Simulation summary

- cesium sodium vanadium sulfide Cs2NaVS4 [P21/m]: HSE06 theoretical bandgap energy 2.64 eV
- Fe2Ni3Ga [P-3m1]: r²SCAN minimum iron–nickel bond distance d_min 2.39 Å, minimum nickel–gallium bond distance d_min 2.46 Å
- lithium lanthanum aluminum oxide LiLa4AlO8 [Cmmm]: HSE06 theoretical bandgap energy 3.71 eV
- lanthanum palladium antimonide La2Pd3Sb [P63/mmc]: r²SCAN elastic stiffness C11 144 GPa, elastic stiffness C12 122 GPa, elastic stiffness C13 47.0 GPa, elastic stiffness C33 108 GPa, elastic stiffness C44 23.6 GPa
- barium iron titanium oxide Ba2FeTiO6 [Fm-3m]: r²SCAN+U shifted to the HSE06 gap refractive index extrapolated to infinite wavelength 2.74, electronic part of the relative permittivity (εel) 7.51, refractive index n (λ = 589 nm) 3.85, direct absorption onset at α = 1 μm⁻¹ 1.89 eV, theoretical excess of the optical onset over the energy gap 0.28 eV, direct absorption onset at α = 10 μm⁻¹ 1.94 eV
- barium copper silver antimonide Ba2CuAg3Sb4 [P-4m2]: r²SCAN+rVV10 wavelength of the reflectance dip 710 nm, minimum reflectance of the dip 28 %
- Nb4C3S [P63/mmc]: r²SCAN principal component of the electric field gradient at the sulfur site 4.48 ×10²¹ V/m², quadrupole asymmetry parameter for sulfur 0.00, S quadrupolar coupling constant CQ (absolute value) 7.52 MHz, highest nuclear quadrupole resonance frequency of sulfur 3.76 MHz
- MoSeI [F-43m]: r²SCAN principal component of the electric field gradient at the iodine site -27.8 ×10²¹ V/m², quadrupole asymmetry parameter for iodine 0.00, I quadrupolar coupling constant CQ (absolute value) 463 MHz, highest nuclear quadrupole resonance frequency of iodine 139 MHz
- ordered Ba0.5Sr0.5Ag [Amm2]: r²SCAN ΔEf -0.27 eV per atom
- palladium gold arsenide Pd5AuAs2 [Immm]: r²SCAN optical dielectric constant (real part, 633 nm) -8.1, ε″(633 nm) 16
- intermetallic ZrNb2Co [P21/m]: r²SCAN ε2 at 0.5 eV excluding the intraband (Drude) term 85, ε2 at 0.75 eV excluding the intraband (Drude) term 57, ε2 at 1 eV excluding the intraband (Drude) term 60, ε2 at 1.25 eV excluding the intraband (Drude) term 46, ε2 at 1.5 eV excluding the intraband (Drude) term 41, ε2 at 2 eV excluding the intraband (Drude) term 32
- C13H16ClN3O2S [P-1]: r²SCAN+rVV10 electron effective mass me* at 13° from c 5.1 m_0, effective mass of conduction electrons along a direction inclined 16° to the reciprocal lattice vector a* 19 m_0, electron effective mass at 5° from the normal to the ac plane 29 m_0
- ordered Cs3AgBr1.5Cl0.5 [C2/m]: r²SCAN+rVV10 principal component of the electric field gradient at the silver site 0.38 ×10²¹ V/m², quadrupole asymmetry parameter for silver 0.82, principal component of the electric field gradient at the chlorine site -0.32 ×10²¹ V/m², quadrupole asymmetry parameter for chlorine 0.01, Cl quadrupolar coupling constant CQ (absolute value) 0.622 MHz, highest nuclear quadrupole resonance frequency of chlorine 0.311 MHz
- intermetallic Ba2Au2Zn3 [C2/m]: r²SCAN principal component of the electric field gradient at the barium site -14.7 ×10²¹ V/m², quadrupole asymmetry parameter for barium 0.56, Ba quadrupolar coupling constant CQ (absolute value) 84.2 MHz, highest nuclear quadrupole resonance frequency of barium 44.2 MHz
- barium rhodium boride BaRh3B2 [P6/mmm]: r²SCAN mean Ba Bader volume 19.7 Å³, mean Rh Bader volume 16.1 Å³, mean B Bader volume 8.2 Å³
- Rb3NbF8 [P63mc]: r²SCAN average volume per atom 17.2 A^3/atom
- Nb2Te2S [P21/m]: r²SCAN wavelength of the reflectance dip 750 nm, minimum reflectance of the dip 35 %
- indium gallium rhodium sulfide InGaRhS4 [Imma]: r²SCAN (remark: metallic, and in good metals electrons carry most of the heat) B/G ratio 2.41, P-wave velocity VP 4.95 km/s, transverse elastic wave velocity vt 2.56 km/s, average sound speed v_avg 2.86 km/s, Debye temp. 315 K, theoretical minimum κL 0.77 W/m-K
- lanthanum palladium germanide La2PdGe [Amm2]: r²SCAN spectral reflectance R(λ) at 450 nm 41 %, spectral reflectance R(λ) at 550 nm 47 %, spectral reflectance R(λ) at 633 nm 48 %, spectral reflectance R(λ) at 650 nm 49 %
- La2RhIr4Ge3 [P-4m2]: r²SCAN average imaginary part of the interband relative permittivity (800–2500 nm) 36
- Rb2AgPSe4 [P-1]: r²SCAN+rVV10 mean Rb Bader volume 29.1 Å³, mean Ag Bader volume 23.2 Å³, mean P Bader volume 15.0 Å³, mean Se Bader volume 35.8 Å³
- sodium yttrium orthosilicate [Pnma]: r²SCAN energy above the ground-state hull 0.0 meV atom⁻¹, E_coh per atom 6.25 eV per atom, density ρ 3.70 g/cc
- niobium molybdenum sulfide Nb2MoS6 [C2/m]: r²SCAN+rVV10 ε2 at 3 eV excluding the intraband (Drude) term 4.3, ε2 at 5 eV excluding the intraband (Drude) term 12
- intermetallic Ca4ScIn5 [P4/mmm]: r²SCAN plasma frequency 4.69 eV, r.m.s. Fermi speed 7.18 ×10⁵ m/s, bulk resistivity × electron mean free path 17.1 ×10⁻¹⁶ Ω m², lowest plasma frequency ωp 3.96 eV, maximum Drude plasma frequency 5.02 eV, best-axis ρλ 15.4 ×10⁻¹⁶ Ω m²
- hafnium molybdenum antimonide Hf6MoSb2 [P-62m]: r²SCAN plasma frequency 2.38 eV, r.m.s. Fermi speed 2.88 ×10⁵ m/s, bulk resistivity × electron mean free path 26.3 ×10⁻¹⁶ Ω m², lowest plasma frequency ωp 1.71 eV, maximum Drude plasma frequency 3.34 eV, best-axis ρλ 13.7 ×10⁻¹⁶ Ω m²
- intermetallic Zn4Al [I4/m]: r²SCAN plasma frequency 11.07 eV, r.m.s. Fermi speed 15.6 ×10⁵ m/s, bulk resistivity × electron mean free path 6.45 ×10⁻¹⁶ Ω m², lowest plasma frequency ωp 10.86 eV, maximum Drude plasma frequency 11.49 eV, best-axis ρλ 6.02 ×10⁻¹⁶ Ω m²
- Eu2ScNbO7 [Imma]: r²SCAN spontaneous magnetization 0.98 T
- intermetallic NiRuRh4 [Pmmm]: HSE06 theoretical bandgap energy 0.00 eV
- KPu(AsO4)2 [C2/m]: r²SCAN minimum arsenic–oxygen bond distance d_min 1.63 Å, minimum plutonium–oxygen bond distance d_min 2.11 Å, minimum potassium–oxygen bond distance d_min 2.80 Å
- intermetallic CuAg3Zn4 [P4/mmm]: r²SCAN spectral extent of optical hyperbolicity 0.00 eV, average imaginary part of the interband relative permittivity (800–2500 nm) 11
- Hf2SnC [R3m]: r²SCAN ε2 at 0.5 eV excluding the intraband (Drude) term 15, ε2 at 0.75 eV excluding the intraband (Drude) term 23, ε2 at 1 eV excluding the intraband (Drude) term 19, ε2 at 1.25 eV excluding the intraband (Drude) term 15, ε2 at 1.5 eV excluding the intraband (Drude) term 16, ε2 at 2 eV excluding the intraband (Drude) term 16
- Ba2Pt2Au [Immm]: r²SCAN shortest Pt–Pt distance 2.81 Å, minimum platinum–gold bond distance d_min 2.83 Å, minimum barium–platinum bond distance d_min 3.23 Å